Simulation summary

| compound | symmetry | observed | theory | remark | ΔHf [eV per atom] |
|---|---|---|---|---|---|
| intermetallic ZnCuAg3 | Cm, monoclinic | - | PET-MAD-S 1.6 (machine-learned potential) | - | 0.0 |
| Sc2GeSe4 | Fd-3m, cubic | - | r2SCAN | - | -1.4 |
| zinc monosulfide (ZnS) | Cmcm, orthorhombic | ZnS (sphalerite, F-43m): formation enthalpy -206 kJ/mol (298 K) | r2SCAN | doubtful: it includes the strain energy of another functional's geometry | -0.6 |
| intermetallic Cs2CdPb | Cmcm, orthorhombic | - | r2SCAN | - | -0.3 |